Q: What does HSE06 give for $\mathrm{Al_{Sn}}$ in IrSnSe (P2$_{1}$/c) (1-in-12 replacement)?
A: The calculated largest E$_{g}$ near the Fermi energy is 0.835 eV and the calculated electronic gap between occupied and empty levels is 0.000 eV.

Task: estimate the HSE12s result for Ti$_{3}$MoRh$_{2}$ (110) (P4/mmm) (t$_{film}$ = 4.4 Å).
Answer: calculated E$_{gap}$ 0.00 eV

Q: What does LDA give for the (10-11) surface of CaSn2Bi2 (R-3m) (11.6 Å film)?
A: The work function Φ is 4.45 eV.

Q: What does PBEsol give for $\mathrm{Se_{As}}$ in FrK$_{2}$As (Fm$\bar{3}$m) (1-in-8 replacement) (remark: doubtful)?
A: The energy of substitution is -1.02 eV.

Task: estimate the MACE-MPA-0 (machine-learned potential) result for BaSr$_{2}$Te$_{3}$ (C2/c).
Answer: G$_{VRH}$ 20.71 GPa, modulus of elasticity (Hill average) 51.20 GPa, largest normal-mode wavenumber at the simulation cell's Brillouin-zone center 130.7 cm^-1, Poisson's ratio (Hill) 0.236, v$_{L}$ (polycrystal) 3.531 km s⁻¹ and speed of sound (shear waves, polycrystal) 2.075 km s⁻¹

Task: estimate the HSE06 result for InGa$_{2}$Sn (101) (P4/nmm) (t$_{film}$ = 4.1 Å) (remark: doubtful).
Answer: density of states within about 0.2 eV of the Fermi energy 0.451 states/eV per atom

Task: estimate the EV93 result for Si substituting for C in calcite CaCO3 (R-3c) (1 in 8).
Answer: calculated largest E$_{g}$ near the Fermi energy 4.947 eV and calculated electronic gap between occupied and empty levels 4.947 eV

Q: What does PBEsol give for Br substituting for Te (site 2 of 2) in ScTe (P63/mmc) (1 in 16)?
A: The energy of substitution is 0.70 eV.

Task: estimate the r2SCAN result for the (100) surface of tetragonal Y2RuF2 (No. 139) (3.5 Å thick film) (remark: doubtful: it includes the strain energy of another functional's geometry).
Answer: γ$_{surf}$ 1.15 J m⁻²

Q: What does rev-vdW-DF2 give for Te substituting for P (next to 6 Ru and 3 Ti) in TiRuP (P31m) (1 in 9)?
A: The density of states within about 0.4 eV of the Fermi energy is 0.671 states/eV per atom.

Q: What does MACE-MPA-0 (machine-learned potential) give for Ta$_{2}$WC$_{3}$ (001) (I4/mmm) (t$_{film}$ = 6.6 Å)?
A: The γ$_{surf}$ is 1.96 J m⁻².

Task: estimate the PBEsol result for CsTlF$_{2}$ (010) (C2/m) (t$_{film}$ = 8.3 Å).
Answer: electron affinity (EA) 1.33 eV

Q: What does PBEsol give for $\mathrm{C_{i}}^{×}$ in Ce$_{2}$NiGa$_{10}$ (I4/mmm) (26-atom supercell)?
A: The density of states within about 0.4 eV of the Fermi energy is 1.414 states/eV per atom and the maximum local spin moment is 0.473 Bohr magnetons.

Task: estimate the HSE06 result for CaSc$_{2}$Zn$_{9}$ (C2/m).
Answer: calculated E$_{gap}$ 0.00 eV

Task: estimate the HSE06 result for a 2D sheet of BiSbSeTe$_{2}$ (R3m) (2 ML).
Answer: calculated E$_{gap}$ 1.00 eV

Task: estimate the r2SCAN result for $\mathrm{Ti_{Zr}}^{×}$ in a sheet of ZrTiI$_{4}$ (36-atom supercell, elemental reference states).
Answer: formation enthalpy 0.66 eV